Simulation summary

crystal & symmetry & case & functional & result \\
\hline
Sn$_{2}$Cd$_{2}$STe$_{2}$Se & Pm & in the Sn$_{2}$Ge$_{2}$STe$_{2}$Se lattice & r2SCAN & electronic density of states near the Fermi level (within about 0.2 eV) 0.091 states/eV per atom \\
InGaSSe & Cm & - & LDA & direction-averaged hole mass m$_{h}$ (harmonic mean) 0.341 m_0 \\